H/Si(100)-(2×1) (1 ML, one H per dimer atom), surface Si atom (bonded to H and 2 Si, and to C of the adsorbate; 0.1 Å above the adsorbate-free surface's top heavy atom) beside reacted ZnMe2 (split into CH3Zn (on Si) and CH3 (on Si)), at a coverage of 0.85/nm² | r2SCAN ΔSCF on r2SCAN+rVV10 geometries (remark: its lab check passed, but had no case like this; other products may be lower) | Si 2p3/2 binding energy (referenced to the vacuum level of the adsorbate-free surface, calibrated to one measured line): 104.37 eV | XPS chemical shift of Si 2p3/2 from the substrate component: 0.52 eV | Si 2p3/2 initial-state shift vs. the substrate line: 0.03 eV | final-state contribution to the Si 2p3/2 core-level shift relative to the substrate peak: 0.49 eV